gas-phase reaction Ba(OiPr)2 → Ba(OiPr) + OiPr; ωB97M(2)//PBE0-D3(BJ) (remark: not checked against measurements); BDE at 298 K: 386.9 kJ/mol
gas-phase reaction PdCl2(tmeda) → PdCl2 + tmeda, tmeda: tetramethylethylenediamine; ωB97M(2)//PBE0-D3(BJ) (remark: not checked against measurements; far from the other functionals; spin-orbit coupling is treated only roughly); BDE at 298 K: 352.3 kJ/mol
the gas-phase reaction ZnBr → Zn + Br; ωB97M(2)//PBE0-D3(BJ); BDE at 298 K: 162.8 kJ/mol
gas-phase reaction CoCl(CO)4 → CoCl(CO)3 + CO; ωB97M-V//PBE0-D3(BJ) (remark: this method missed its lab check; unsure, as CCSD(T) disagrees; a ground state's spin is unsure); BDE at 298 K: 1.1 kJ/mol; Gibbs free energy change of the reaction at 298 K and 1 bar: -52 kJ/mol; Gibbs free energy change of the reaction at 500 K and 1 bar: -88 kJ/mol; Gibbs free energy change of the reaction at 700 K and 1 bar: -124 kJ/mol
the gas-phase reaction MoCpH(CO)3 → MoH(CO)3 + Cp; CCSD(T)//PBE0-D3(BJ) (remark: not checked against measurements); BDE at 298 K: 516.6 kJ/mol
gas-phase reaction AsH2Ph → AsH2 + Ph; r2SCAN-D4//PBE0-D3(BJ) (remark: not checked against measurements); BDE at 298 K: 280.9 kJ/mol
the gas-phase reaction InH2F → InHF + H; ωB97M-V//PBE0-D3(BJ) (remark: not checked against measurements); BDE at 298 K: 293.8 kJ/mol; Gibbs free energy change of the reaction at 298 K and 1 bar: 258 kJ/mol; Gibbs free energy change of the reaction at 500 K and 1 bar: 234 kJ/mol; Gibbs free energy change of the reaction at 700 K and 1 bar: 209 kJ/mol
gas-phase reaction BaCp2 → BaCp + Cp; PBE0-D3(BJ) (remark: not checked against measurements); BDE at 298 K: 365.5 kJ/mol; reaction entropy ΔSr (298 K, 1 bar): 161 J/(mol K)
the gas-phase reaction AlEt3 → AlEt2 + Et; ωB97M(2)//PBE0-D3(BJ) (remark: not checked against measurements); BDE at 298 K: 325.6 kJ/mol
gas-phase reaction PCl2(OEt) → PCl2 + OEt; CCSD(T)//PBE0-D3(BJ) (remark: not checked against measurements); BDE at 298 K: 369.5 kJ/mol
the gas-phase reaction IrCp(CO)(PH3) → IrCp(PH3) + CO; PBE0-D3(BJ) (remark: not checked against measurements; a species has a lower, rearranged form); BDE at 298 K: 307.8 kJ/mol; reaction entropy ΔSr (298 K, 1 bar): 167 J/(mol K)
the gas-phase reaction SiH3(iPr-amd) → SiH3 + iPr-amd, iPr-amd: N,N'-diisopropylacetamidinato; ωB97M-V//PBE0-D3(BJ) (remark: not checked against measurements); BDE at 298 K: 385.7 kJ/mol; Gibbs free energy change of the reaction at 298 K and 1 bar: 331 kJ/mol; Gibbs free energy change of the reaction at 500 K and 1 bar: 293 kJ/mol; Gibbs free energy change of the reaction at 700 K and 1 bar: 255 kJ/mol
the gas-phase reaction Ga(vinyl)3 → Ga(vinyl)2 + vinyl; ωB97M-V//PBE0-D3(BJ) (remark: not checked against measurements); BDE at 298 K: 358.6 kJ/mol; Gibbs free energy change of the reaction at 298 K and 1 bar: 304 kJ/mol; Gibbs free energy change of the reaction at 500 K and 1 bar: 267 kJ/mol; Gibbs free energy change of the reaction at 700 K and 1 bar: 229 kJ/mol
gas-phase reaction TaCl4(OSiH3) → TaCl4 + OSiH3; CCSD(T)//PBE0-D3(BJ) (remark: not checked against measurements); BDE at 298 K: 460.8 kJ/mol
gas-phase reaction SnMe3Et → SnMe2Et + Me; CCSD(T)//PBE0-D3(BJ); BDE at 298 K: 293.0 kJ/mol
the gas-phase reaction NbH5 → NbH4 + H; PBE0-D3(BJ) (remark: not checked against measurements); BDE at 298 K: 225.6 kJ/mol; reaction entropy ΔSr (298 K, 1 bar): 99 J/(mol K)
gas-phase reaction PH2(SiH3) → PH2 + SiH3; ωB97M-V//PBE0-D3(BJ); BDE at 298 K: 303.1 kJ/mol; Gibbs free energy change of the reaction at 298 K and 1 bar: 258 kJ/mol; Gibbs free energy change of the reaction at 500 K and 1 bar: 228 kJ/mol; Gibbs free energy change of the reaction at 700 K and 1 bar: 198 kJ/mol
gas-phase reaction SiCl → Si + Cl; CCSD(T)//PBE0-D3(BJ); BDE at 298 K: 413.7 kJ/mol
gas-phase reaction Ca(C5Me5)2 → Ca(C5Me5) + C5Me5; r2SCAN-D4//PBE0-D3(BJ) (remark: not checked against measurements); BDE at 298 K: 324.5 kJ/mol
the gas-phase reaction BF3(AsH3) → BF3 + AsH3; ωB97M(2)//PBE0-D3(BJ) (remark: this method missed its lab check; a ligand is only loosely held); BDE at 298 K: 6.4 kJ/mol
gas-phase reaction BCl2(OPh) → BCl2 + OPh; ωB97M(2)//PBE0-D3(BJ) (remark: not checked against measurements); BDE at 298 K: 488.2 kJ/mol
gas-phase reaction HfCl4(CO) → HfCl4 + CO; ωB97M(2)//PBE0-D3(BJ) (remark: not checked against measurements); BDE at 298 K: 23.4 kJ/mol
gas-phase reaction BCl3(OMe2) → BCl3 + Me2O; r2SCAN-D4//PBE0-D3(BJ) (remark: this method missed its lab check); BDE at 298 K: 46.3 kJ/mol
gas-phase reaction BCl2(NCO) → BCl2 + NCO; PBE0-D3(BJ) (remark: not checked against measurements); BDE at 298 K: 546.7 kJ/mol; reaction entropy ΔSr (298 K, 1 bar): 163 J/(mol K)